First-principles data

Compound, System, Method, Remark, Gibbs adsorption energy within the harmonic approximation at 200 °C and 10 Pa [eV], Gibbs adsorption energy within the harmonic approximation at 300 °C and 10 Pa [eV], Gibbs adsorption energy within the harmonic approximation at 400 °C and 10 Pa [eV]
AlH3 adsorbed on the Al-terminated θ-CuAl2(001) surface, -, rev-vdW-DF2, this method missed its lab check on binding energies, -0.70, -0.44, -0.19
"WOI surface species on an WSi2(112) slab (tetragonal, Si-terminated)", -, rev-vdW-DF2, this method missed its lab check on binding energies, -4.76, -4.45, -4.15
Al(CH3)F2/W(110), -, RPBE//rev-vdW-DF2, "the same calculation in rev-vdW-DF2 missed its lab check on binding energies; some starts fell apart, so it may be short-lived", 0.21, 0.47, 0.74
Hhfac adsorbed on Cu(111), Hhfac: hexafluoroacetylacetone (enol), optB88-vdW//rev-vdW-DF2, the same calculation in rev-vdW-DF2 missed its lab check on binding energies, 0.66, 0.93, 1.19
Hacac/Ir(111), Hacac: acetylacetone (enol), optB88-vdW//rev-vdW-DF2, the same calculation in rev-vdW-DF2 missed its lab check on binding energies, 0.02, 0.32, 0.62
MoF3/Mo(321), -, optB88-vdW//rev-vdW-DF2, "the same calculation in rev-vdW-DF2 missed its lab check on binding energies; some starts fell apart, so it may be short-lived", -3.70, -3.42, -3.14
AlClI2 adsorbed on Al/Sc-terminated Al3Sc(111), -, optB88-vdW//rev-vdW-DF2, the same calculation in rev-vdW-DF2 missed its lab check on binding energies, -1.02, -0.76, -0.50
MeCpH adsorbed on Rh(111), MeCpH: 1-methylcyclopentadiene, RPBE//rev-vdW-DF2, the same calculation in rev-vdW-DF2 missed its lab check on binding energies, 0.75, 1.04, 1.33
CH2CCH2 adsorbed on the Al/Rh-terminated RhAl(110) surface, -, rev-vdW-DF2, this method missed its lab check on binding energies, -0.29, -0.03, 0.24
MoO2Cl2 adsorbed on tetragonal MoSi2(110) with mixed Mo/Si termination, -, rev-vdW-DF2, this method missed its lab check on binding energies, -2.24, -1.95, -1.66
O2 adsorbed on Co/Si-terminated CoSi(100), -, rev-vdW-DF2, "this method missed its lab check on binding energies; some starts fell apart, so it may be short-lived", -1.11, -0.86, -0.61
Ti(C6H6)2 adsorbed on Si-terminated C54-TiSi2(111), -, optB88-vdW//rev-vdW-DF2, the same calculation in rev-vdW-DF2 missed its lab check on binding energies, 0.21, 0.48, 0.74